* Ge4Se3S [P-1], Br on Se's site, an ordered alloy, on the 2i site with 3 Ge neighbours at a mean 2.56 Å, with the pure elements as reservoirs: rev-vdW-DF2 with HSE06 band edges (remark: not checked against measurements) formation energy for EF in the middle of the band gap 0.24 eV, equilibrium charge state for a mid-gap Fermi level 1 e
* amorphous In₂O₃, O atom (neighbours In at 2.04 Å (which has 5 O), In at 2.06 Å (6 O), In at 2.07 Å (5 O); 2.57 Å from the defect) at an O vacancy holding one H (charge +1; as H on metal; the missing O was bonded to 4 In; nearest metals In at 2.1 Å, In at 2.1 Å, In at 2.4 Å, In at 2.5 Å and In at 3.5 Å): r2SCAN (remark: such values missed their lab check; a learned potential made the glass) oxygen-17 quadrupolar coupling C_Q 5.65 MHz, quadrupolar asymmetry 0.28
* hexagonal 4H-SiC(112̄0), initially bare, with F adsorbed at 7.5 per nm², reaction HF(g) → F(surface) + 1/2 H2(g), periodic surface cell, 1.07 nm² in area: HSE06//r2SCAN+rVV10 (remark: r2SCAN+rVV10 missed its lab check on metals) integral reaction energy at this coverage, averaged from zero coverage -1.59 eV
* Si₃N₄(0001) (β phase) covered by NH₂ at 6.0 per nm² and NH at 6.0 per nm², etch step (*N)2(*NH)Si(NH2) + HF(g) + H2O(g) → (*N)(*NH)SiF(NH2) + *NH + H2O(g) (HF breaking the Si-N back bond (to *N), with H2O as the proton's relay), periodic surface cell, 1.50 nm² in area: transition-state theory on RPBE//r2SCAN+rVV10 (remark: r2SCAN+rVV10 missed its lab check on barriers) log10(k/s⁻¹) from the adsorbed state at 25 °C -29.4, log10(k/s⁻¹) from the adsorbed state at 250 °C -11.3, log10(k/s⁻¹) from the adsorbed state at 600 °C -1.7
* Mg-for-Ga substitution at a Ga dangling bond with three N back-bonds near the interface of Si₃N₄ on polar GaN surfaces, interface 1 (Si₃N₄ on Ga-polar GaN(0001)), 0.6 Å into the GaN: r2SCAN (remark: one site in one model; one charge is only metastable; the same calculation in HSE06 missed its lab check) 0/-1 CTL relative to the GaN VBM 2.76 eV
* amorphous Ga-Zn oxide (Ga:Zn = 2:1), Ga atom (bonded to 4 O at 1.82 to 1.88 Å) (the 2nd highest in coupling of 4 such), defect-free, quenched sample 3: LAK on r2SCAN geometries (remark: such values missed their lab check; a learned potential made the glass; the sign means little, as η is near 1) ⁷¹Ga quadrupolar coupling constant C_Q -13.1 MHz
* bare ZrN(100) surface, ordered monolayer of the thiol C8H18S (R-SH → RS* + ½ H2, R = octyl), 2-molecule cell, 3.82 molecules/nm²: optB88-vdW on rev-vdW-DF2 geometries (remark: not checked against measurements; noisy by about 0.05 eV) work function Φ of the uncoated substrate 2.70 eV
* trigonal yttrium oxyfluoride, platinum-on-yttrium substitution: r2SCAN (remark: this charge state isn't settled) nearest-neighbour Pt–O distance, charge state +1 1.97 Å, Δr(Pt) from the lattice site, q = +1 0.23 Å
* Cl transfer from adsorbed SiH₂Cl₂ to the surface, leaving adsorbed SiH₂Cl, on Si-terminated C54-TiSi₂(111) already bearing 1.7 C₆H₆ per square nanometer, slab area 1.82 × 10⁻¹⁴ cm² per cell: r2SCAN+rVV10//rev-vdW-DF2 (remark: the same calculation in rev-vdW-DF2 missed its lab check on clean surfaces' barriers; it may split as it lands; the saddle has no imaginary mode on a rigid slab) activation energy from the adsorbed reactant 0.31 eV
* anatase titanium dioxide, chromium-on-titanium substitution, charge -1, spin 3/2, about D2d symmetry, nucleus: Ti with 6 O at 1.90 to 2.01 Å, 3.01 Å from the atom with the most spin, mean of 4 alike: HSE06 (remark: hardly checked against measurements for such a metal) smallest-magnitude principal value of the ⁴⁷Ti hyperfine tensor -0.77 MHz, intermediate-magnitude principal value of the ⁴⁷Ti hyperfine tensor -1.00 MHz, ⁴⁷Ti principal hyperfine coupling constant (largest in magnitude) -1.43 MHz, core-polarization (CP) term of the ⁴⁷Ti contact hyperfine interaction 0.14 MHz
* a-Ga-Zn-O (cation ratio Ga:Zn = 1:2), O atom (bonded to 3 Ga; 2.05 Å from the defect) at an O vacancy with one H 2.8 Å away (charge -1; as H on metal; the missing O was bonded to 3 Ga; the metals nearest to the vacant site are Ga at 1.5 Å, Ga at 1.6 Å, Ga at 2.5 Å, Zn at 3.3 Å and Zn at 3.7 Å): HSE06 on r2SCAN geometries (remark: such values missed their lab check; a learned potential made the glass; metals trap two of the electrons, and in HSE06 such forms are almost never as stable as charge +1) oxygen-17 quadrupolar coupling C_Q 5.88 MHz
* Ti5Si3 [P63/mcm], Mn5Si3-type structure, in tension along [0001], other stresses relaxed: r2SCAN (remark: not checked against measurements; run without spin, though a magnetic state lies lower at the highest stress; approximate; only a few wavevectors were tested) ideal strength (true stress, limited by elastic instability) 19.1 GPa, relative elongation ΔL/L0 at the first loss of stability 9.8 %
* β-Ga2O3 [C2/m], Ti on Ga's site next to a vacancy of O, on the Ga site with 6 O neighbours at a mean 2.00 Å and the O site with 4 Ga neighbours at a mean 2.01 Å, net spin 0 μB at charge +3 and 1 μB at charge +2: HISS (remark: one charge is never the lowest (negative U); the pair isn't bound at some charges; such values missed their lab check) Franck–Condon energy EFC in final charge state +3, from the ground-state geometry of initial charge state +2 1.18 eV, Huang–Rhys factor for lattice relaxation after the charge-state change +2 → +3, evaluated in charge state +3 21, accepting-mode phonon energy ħΩ for charge state +3, along the +3/+2 configuration coordinate 52 meV, Franck–Condon energy EFC in final charge state +2, from the ground-state geometry of initial charge state +3 1.23 eV, Huang–Rhys factor for lattice relaxation after the charge-state change +3 → +2, evaluated in charge state +2 22, accepting-mode phonon energy ħΩ for charge state +2, along the +3/+2 configuration coordinate 50 meV
* hydroxylated α-cristobalite SiO₂(101) (single silanols, 4.9 OH/nm²), band of the O-H stretch of OH bonded to Hf (mixed with the O-H stretch of OH bonded to Hf and In; one mode per cell) at the reacting site after the step Hf-O-H* + InMe3 → Hf-O-InMe2* + CH4 (earlier: HfCl4 binds at O-H and loses Cl as HCl, then H2O replaces the grafted group's Cl with OH, releasing HCl (three times)), computational cell 1.6 nm² in area: PBEsol (remark: not checked against measurements; noisy force constants; the product may have lower forms; rough, from few k-points) infrared band strength per cell, summed over the two in-plane axes 130 km/mol
* CH3 adsorbed on Si-terminated PtSi(011) (axes b < a < c) precovered with 3.8 CH2CHCH2 per nm², 1.58 nm² cell: rev-vdW-DF2 (remark: this method missed its lab check on clean surfaces) energy of adsorption (negative = exothermic) -2.57 eV, change in adsorption energy relative to the clean surface (positive = weaker binding) 0.46 eV
* tetragonal (P42/nmc) Hf0.5Zr0.5O2 with La on 6.25% of the cation sites, compensating vacancies on 1.56% of the O sites and uncompensated vacancies on 1.56% of the O sites, stress-free, one quasi-random Hf15Zr15La2O62 cell: r2SCAN+rVV10 (remark: not checked against measurements; the tetragonal cell is distorted, and is tetragonal only on average) theoretical band gap Eg (counting any defect levels) 1.40 eV
* gallium arsenide (GaAs), vacancy–beryllium complex (Va_Ga–Be_Ga), N↑ − N↓ equivalent to 0 μB at q = 0 and 1 μB at q = -1, higher-lying local minimum at q = -1: HSE06 (remark: the same atoms are lower as another defect; the spin is unsure; may be a broken-symmetry spin state; such values missed their lab check) accepting-mode phonon energy ħΩ for charge state 0, along the 0/-1 configuration coordinate 9 meV, Franck–Condon energy EFC in final charge state -1, from the ground-state geometry of initial charge state 0 0.24 eV, Huang–Rhys factor for lattice relaxation after the charge-state change 0 → -1, evaluated in charge state -1 20, accepting-mode phonon energy ħΩ for charge state -1, along the 0/-1 configuration coordinate 12 meV, emission FWHM at 0 K for electron capture in charge state 0 0.10 eV
* a single Co adatom on Cu(100) with Ru in a quarter of its top layer: PBEsol (remark: the same calculation in r2SCAN+rVV10 missed its lab check on metal adatoms; the added element's arrangement is assumed) adatom binding energy relative to the free atom (negative = bound) -4.521 eV
* monoclinic hafnium oxide [P2₁/c], copper–sulfur complex (Cuᵢ–S_O), charge +2, spin 1/2, on the O site with 3 Hf at a mean 2.08 Å, about C1 symmetry, nucleus: O with 1 Cu at 1.95 Å and 3 Hf at 2.14 to 2.18 Å, 1.95 Å from the atom with the most spin: PBEsol on HSE06 geometries isotropic part of the ¹⁷O hyperfine tensor -24.2 MHz, ¹⁷O dipolar hyperfine coupling T (A∥ = a_iso + 2T) -15.5 MHz, oxygen-17 quadrupole coupling constant (QCC) -3.24 MHz, local spin population from Voronoi analysis 0.093 electrons
* IGZO (InGaZnO₄) [P2/m], fluorine–tungsten complex (Fᵢ–W_In), ordered cation arrangement, at the In site with 6 O nearest neighbours, mean distance 2.19 Å, net magnetization 0 μB in charge state +2 and 1 μB in charge state +1, metastable structure in charge state +1: DD-r2SCAN trap level Et − Ev (+/2+) 2.79 eV, trap depth Ec − Et (+/2+) 1.29 eV
* SiH₃CH₃ on N(CH₃)₂-covered, Si-terminated TaSi₂(101̄2) (N(CH₃)₂ coverage 3.9 nm⁻²), slab area 1.53 × 10⁻¹⁴ cm² per cell: RPBE//rev-vdW-DF2 (remark: the same calculation in rev-vdW-DF2 missed its lab check on clean surfaces; an adsorbed state may be short-lived) energy of adsorption (negative = exothermic) 0.20 eV
* the reaction Al(EtCp)(CH3)* → Al(EtCp)* + CH3* on Al-terminated NiAl(100): rev-vdW-DF2 (remark: this method missed its lab check; an adsorbate's ring lies on the surface, and has nearly left its metal) activation energy from the adsorbed reactant 0.67 eV
* ruthenium (Ru) [Fm3̄m], compressed along the [100] axis, cell otherwise free to relax: r2SCAN (remark: not checked against measurements; run without spin, though a magnetic state lies lower at the highest stress; approximate; only a few wavevectors were tested) σ_true at first loss of stability (by phonon softening) 33.7 GPa, critical engineering compressive strain εc for the first lattice instability 8.3 %
* cobalt disilicide (CoSi₂) [Fm3̄m], C atoms dispersed at random in the lattice interstices, 12.1 per 100 lattice sites, begun on the site that a DFT search chose, begun with parallel moments: r2SCAN on PBEsol geometries (remark: the interstitials may not be on their most stable site; many defects may have changed form on relaxing; some light atoms bonded to each other; not fully relaxed; this functional tends to overestimate metals' moments) change in energy per interstitial if begun instead on the site that a learned potential chose 0.21 eV, energy change per interstitial when started instead near Co sites, with those Co atoms pushed between the sites 0.41 eV
* H diffusion along the coincidence interface of Cu(111) with N-terminated wurtzite AlN(000-1), commensurate 13:9 interface supercell, rotated 13.9°, AlN strained -2.2%/-2.2%: RPBE (remark: the same calculation in r2SCAN missed its lab check; an idealized interface; some host atoms leave their sites in the lowest form; the cell's two interfaces act on each other across the thin layer) Em of interstitial H along [1̄01] 0.98 eV, Em of interstitial H along [12̄1] 0.98 eV
* (001) TiO₂/SiO₂ SL (anatase), m = 5, n = 1 alternating cation planes, relaxed to zero stress, C2, ideal anatase axes, a ≤ b: LDA (remark: the same calculation in r2SCAN+rVV10 missed its lab check; functionals give different space groups) polar soft-mode frequency ωSM along a 263 cm⁻¹, frequency of the b-polarised soft phonon 263 cm⁻¹, soft-mode wavenumber along c 407 cm⁻¹, soft-mode share of the a-axis lattice permittivity 0.16, relative contribution of the soft mode to the lattice dielectric constant along b 0.16, c-axis soft-mode contribution normalized to the c-axis ionic dielectric constant 0.88
* θ-alumina, magnesium-on-aluminum substitution, Al site surrounded by 6 O atoms averaging 1.93 Å away, m_tot(q = 0) = 1 μB, m_tot(q = -1) = 0 μB: DD-r2SCAN (remark: such values missed their lab check) accepting-mode phonon energy ħΩ for charge state 0, along the 0/-1 configuration coordinate 56 meV, Franck–Condon energy EFC in final charge state -1, from the ground-state geometry of initial charge state 0 1.63 eV, Huang–Rhys factor for lattice relaxation after the charge-state change 0 → -1, evaluated in charge state -1 23, accepting-mode phonon energy ħΩ for charge state -1, along the 0/-1 configuration coordinate 63 meV, emission FWHM at 0 K for electron capture in charge state 0 0.79 eV
* Cu(cyclo[CCHCHCHCH]) adsorbed on Al/Cu-terminated θ-CuAl2(101): rev-vdW-DF2 (remark: this method missed its lab check) E_form (ref. Cu(s), CH₄(g), H₂(g)) 5.88 eV
* a-In-Zn-O (cation ratio In:Zn = 1:2), Zn atom (bonded to 4 O; 3.82 Å from the defect) at an O vacancy (charge +2; the missing O was bonded to 2 In and 1 Zn; nearest metals In at 2.1 Å, Zn at 2.2 Å, In at 2.3 Å, Zn at 2.6 Å and Zn at 3.2 Å): LAK on r2SCAN geometries (remark: such values missed their lab check; a learned potential made the glass) ⁶⁷Zn C_Q 15.9 MHz
* monoclinic zirconia [P2₁/c], niobium–chlorine complex (Nb_Zr–Cl_O), charge +1, spin 1/2, on the O site with 3 Zr at a mean 2.09 Å, about C1 symmetry, nucleus: O with 1 Nb at 2.12 Å and 3 Zr at 2.18 to 2.43 Å, 2.12 Å from the atom with the most spin: DD-PBE0 on HSE06 geometries isotropic part of the ¹⁷O hyperfine tensor 0.69 MHz, ¹⁷O dipolar hyperfine coupling T (A∥ = a_iso + 2T) -2.84 MHz, oxygen-17 quadrupole coupling constant (QCC) 1.84 MHz, local spin population from Voronoi analysis 0.019 electrons
* Si- and Ce-codoped o-Hf₀.₅Zr₀.₅O₂ (Pca2₁), Si at 3.12% and Ce at 3.12% of the cation sublattice, cell relaxed to zero stress, single Hf₁₅Zr₁₅SiCeO₆₄ SQS, all units switched together via the tetragonal structure: HSE06 on r2SCAN+rVV10 geometries (remark: not checked against measurements; the tetragonal structure is distorted) polarisation switching barrier 27.1 meV per formula unit
* (0001) surface of LaF₃, ligand transfer F* + BCl3 → Cl* + BFCl2, which hands Cl to a top La atom (originally bonded to 9 F; already with 2 Cl in place of as many F), periodic surface cell, 1.33 nm² in area: HSE06-D3(BJ)//r2SCAN+rVV10 (remark: not checked against measurements; other bonds change too) E(separated products) − E(most strongly bound state found) 1.25 eV